First-principles data

crystal; space group; expt.; theory; bulk modulus [GPa]
orthorhombic CoFeB₂; #38; -; PET-OMat-S (machine-learned potential); 281
tetragonal ordered HgS₀.₅Se₀.₅; #115; -; DFT-PBE; 46
tetragonal Sn₂LaNaO₆; #123; -; MACE-MPA-0 (machine-learned potential); 153
Li2GeS3; Cc; -; PET-OMat-S+D3(BJ) (machine-learned potential); 39
monoclinic MoW₂Si₆; #12; -; MACE-MPA-0 (machine-learned potential); 289
trigonal ordered In₀.₅Ga₀.₅BN₂; #156; -; PET-OMAD-S (machine-learned potential); 216
trigonal ZrAl₂PbO₆; #164; -; SevenNet-l3i5 (machine-learned potential); 143
cubic carbon; #227; bulk modulus 440 GPa (diamond); DFT-PBEsol; 451
orthorhombic iron(III) tantalate; #22; -; MACE-MPA-0 (machine-learned potential); 167
rhombohedral ZnPbTe₂; #166; -; PET-OMat-S (machine-learned potential); 45
orthorhombic ordered Mg₀.₇₅Zn₀.₂₅O; #65; -; SevenNet-l3i5 (machine-learned potential); 152
orthorhombic NbTi₂HfN₄; #25; -; MACE-MPA-0 (machine-learned potential); 257
cubic rubidium tin iodide; #221; -; DFT-PBEsol; 18
tetragonal In₂Ir₃LiMg₂; #115; -; MACE-MPA-0 (machine-learned potential); 124
cubic Cu₃Ni; #221; -; EAM (force field); 133
trigonal PdNa₂C₂; #164; -; DFT-PBEsol; 49